First-principles data

[r2SCAN on an unrelaxed geometry taken from a crystal] gaseous Zr(C6H10NO)2(NEt2)2 (C6H10NO has SMILES CN=C(C)C=C(C)[O-]), from the crystal with space group C2/c, 2 formula units per primitive cell: energy of the S = 1 state relative to the S = 0 state = 270 kJ/mol
[r2SCAN on an unrelaxed geometry taken from a crystal] gaseous Ti(C14H16Ge) (C14H16Ge has SMILES [CH3][Ge]([CH3])([C]1=CC=CC=C[CH-]1)[c-]1cccc1), from the crystal with space group Pnma, 4 formula units per primitive cell: energy of the S = 1 state relative to the S = 0 state = 131 kJ/mol
[r2SCAN on an unrelaxed geometry taken from a crystal] gaseous Ru(tmeda)(acac)2, from the crystal with space group P-1, 2 formula units per primitive cell: energy of the S = 1 state relative to the S = 0 state = 176 kJ/mol
[r2SCAN on an unrelaxed geometry taken from a crystal] gaseous Ni(C12H28NP2STe)2 (C12H28NP2STe has SMILES CC(C)P(=S)(N=P([Te-])(C(C)C)C(C)C)C(C)C), from the crystal with space group P-1, 1 formula unit per primitive cell: energy of the S = 1 state relative to the S = 0 state = 61 kJ/mol
[r2SCAN on an unrelaxed geometry taken from a crystal] gaseous Ti(C11H21Si2)(C5H4SiMe3)Cl2 (C11H21Si2 has SMILES C[Si](C)(C)c1cc[c-]([Si](C)(C)C)c1, C5H4SiMe3 has SMILES C[Si](C)(C)c1cc[cH-]c1), from the crystal with space group P21/c, 4 formula units per primitive cell: energy of the S = 1 state relative to the S = 0 state = 201 kJ/mol
[r2SCAN on geometries relaxed in each spin] gaseous Ti(C13H14Si)(NMe2)2 (C13H14Si has SMILES c1c[cH-]c([Si]2(c3cc[cH-]c3)CCC2)c1), from the crystal with space group P-1, 2 formula units per primitive cell, hypothetical packing copied from the Zr analogue: energy of the S = 1 state relative to the S = 0 state = 125 kJ/mol
[r2SCAN on an unrelaxed geometry taken from a crystal] gaseous Ti(C8H11)2Cl2 (C8H11 has SMILES Cc1c[c-](C)cc1C), from the crystal with space group C2/c, 2 formula units per primitive cell: energy of the S = 1 state relative to the S = 0 state = 210 kJ/mol
[r2SCAN on an unrelaxed geometry taken from a crystal] gaseous Ti(C14H18Si2)(NEt2)2 (C14H18Si2 has SMILES C[Si]1(C)c2ccc[c-]2[Si](C)(C)c2ccc[c-]21), from the crystal with space group P21/c, 4 formula units per primitive cell, hypothetical packing copied from the Zr analogue: energy of the S = 1 state relative to the S = 0 state = 157 kJ/mol
[r2SCAN on an unrelaxed geometry taken from a crystal] gaseous Sc(C5H5)3, from the crystal with space group P212121, 4 formula units per primitive cell, hypothetical packing copied from the Yb analogue: energy of the S = 1 state relative to the S = 0 state = 194 kJ/mol
[r2SCAN on an unrelaxed geometry taken from a crystal] gaseous Ti(C10H18P3)2 (C10H18P3 has SMILES CC(C)(C)c1p[p-]c(C(C)(C)C)p1), from the crystal with space group C2221, 2 formula units per primitive cell, an ordered model of a disordered crystal: energy of the S = 1 state relative to the S = 0 state = 21 kJ/mol